Formula; Space group; System; Method; Remark; Result
In3AlAs4; P-43m; interstitial Pd, an ordered alloy; r²SCAN+rVV10 with HSE06 band edges; "a lower state may be missing; spin-orbit coupling matters here, and is left out; less sure for a partly filled d or f shell"; "(0/1+) thermodynamic transition level above the valence band edge 0.20 eV; (0/1+) thermodynamic transition level below the conduction band edge 0.84 eV"
wurtzite GaN; P63mc; Pb on Ga's site, charge -1, no free-carrier scattering, 1e20 defects/cm³; r²SCAN + T-matrix and Boltzmann transport; this method missed its lab check on dopants that give free carriers; "average inverse relaxation time for phonon-defect scattering at 1 THz (mass term only) 0.21 ns⁻¹; average inverse relaxation time for phonon-defect scattering at 1.5 THz (mass term only) 1.3 ns⁻¹; average inverse relaxation time for phonon-defect scattering at 2 THz (mass term only) 6.5 ns⁻¹; average inverse relaxation time for phonon-defect scattering at 3 THz (mass term only) 140 ns⁻¹; average inverse relaxation time for phonon-defect scattering at 4 THz (mass term only) 70 ns⁻¹; average inverse relaxation time for phonon-defect scattering at 6 THz (mass term only) 34 ns⁻¹"
an O vacancy in amorphous In-Ga-Zn oxide (In:Ga:Zn = 4:2:3); -; 168-atom sample no. 6; HISS + transition-state theory with r²SCAN prefactors; "a learned potential made the glass; not checked against measurements; corrected for the glass's own relaxation"; base-10 logarithm of the defect diffusivity in cm²/s at 100 °C in the +2 charge state -17.8
amorphous SiO2 structure of typical density obtained via bond-switching moves; -; reaction Si-O + H2 → Si-H + H-O of one molecule with one Si-O bond, for one representative 1.6 Å Si–O bond, attacked Si coordinated by 4 O, leaving O by 2 Si, Si–O–Si angle 147°; r²SCAN on r²SCAN+rVV10 geometries; "not checked against measurements; the glass is a bond-switching model"; pre-reactive complex energy relative to the separated reactants (free molecule and empty glass) -0.04 eV
bare (0001)-oriented rhenium surface; -; ordered monolayer of the thiol C6H6S (R-SH → RS* + ½ H2, R = phenyl), grafting density 3.81 molecules/nm², 2 per simulation cell; r²SCAN+rVV10 on rev-vdW-DF2 geometries; not checked against measurements; work function Φ of the uncoated substrate 5.18 eV
C_Si defect near the SiO2/4H-SiC interface, polar-face model 3; -; 5.8 Å into the 4H-SiC from interface 1, the Si face, (0001), of 4H-SiC against SiO2, at a site bonded to 4 C, Fermi level at the VBM of 4H-SiC, against graphite and Si; HSE06; "one site in one model; not checked against measurements"; defect formation energy in charge state 0 3.60 eV
Sn-substituted Pca2₁ ZrO2, 6.25% of cation sites; -; 0% biaxially strained (111) film, disorder represented by a single Zr30Sn2O64 SQS, concerted polarization flip, polar and spacer layers exchanging roles; LDA; "the same calculation in r2SCAN+rVV10 missed its lab check; real films switch at far lower fields"; "Ec (intrinsic, max. path slope, forward) 10.3 MV/cm; intrinsic coercive field for backward switching, from the steepest slope of the energy path 10.3 MV/cm"
Ge grain-boundary diffusion in the Σ = 11 (113)[1-10] symmetric tilt GB of FCC Cu; -; -; PBEsol; the same calculation in r2SCAN missed its lab check; "relative stability of substitutional Ge (energy above the lowest-energy Ge state there) 0.00 eV; substitutional germanium–copper vacancy pair energy relative to the most stable germanium state there 0.90 eV"
amorphous In-Ga mixed oxide with a molar In-to-Ga ratio of 2:1; -; "O atom (bonded to 4 In; 3.46 Å from the defect) at an O vacancy with one H 4.1 Å away (charge -1; as H on metal; the missing O was bonded to 1 In and 2 Ga; the metals nearest to the vacant site are In at 1.6 Å, In at 1.6 Å, In at 2.9 Å, In at 3.2 Å and Ga at 3.5 Å)"; HSE06 on r²SCAN geometries; "such values missed their lab check; a learned potential made the glass; metals trap two of the electrons, and in HSE06 such forms are almost never as stable as charge +1; the sign means little, as η is near 1"; electric quadrupole coupling constant C_Q of the O-17 nucleus -2.70 MHz
rutile GeO2:Mo (P42/mnm) with Mo_Ge on 6.25% of Ge sites, 2.2×10²¹ cm⁻³; -; neutral dopants arranged periodically, fixed undoped r2SCAN cell, without spin-orbit interaction; r²SCAN; not checked against measurements; "calculated mean energy of the lowest majority-spin Mo d level in the gap above the valence band edge 1.04 eV; calculated bottom of the lowest majority-spin Mo d level in the gap (above the valence band edge) 0.94 eV; calculated upper edge of the lowest majority-spin Mo d impurity band in the gap above the valence band edge 1.12 eV; lowest majority-spin Mo-d gap level occupancy 100 %; share on Mo of the lowest majority-spin Mo d level in the gap 79 %"
zinc-blende boron nitride; -; N antisite on the B site (N_B), N↑ − N↓ equivalent to 1 μB at q = +1 and 0 μB at q = 0; HSE06; such energies were too low in their lab check; "classical (Franck-Condon) emission energy for radiative electron capture at charge +1 2.05 eV; vertical excitation energy from the defect level to the CBM, initial charge state 0 3.98 eV; vertical emission energy for radiative hole capture at charge state 0 1.81 eV; vertical photoionisation energy for hole release from charge state +1 3.74 eV"
amorphous In-Ga oxide (In:Ga = 1:5); -; "Ga atom (with a share of the trapped electrons; neighbours O at 1.92, 1.92 and 1.97 Å; nearest metal Ga at 2.50 Å; 1.87 Å from the defect) at an O vacancy (charge 0; the missing O was bonded to 4 Ga; nearest metals Ga at 1.9 Å, Ga at 1.9 Å, Ga at 2.4 Å, Ga at 2.8 Å and Ga at 3.1 Å)"; LAK on r²SCAN geometries; "such values missed their lab check; a learned potential made the glass; includes a lasting rearrangement of the glass"; "nuclear quadrupole coupling constant C_Q of ⁷¹Ga -28.3 MHz; η (EFG) 0.74"